Simulation summary

## copper iodide [P3m1], two-dimensional structure, layer count 3
HSE06 hybrid DFT results
EA: 2.59 eV
experiment: CuI (F-43m): electron affinity = 3 eV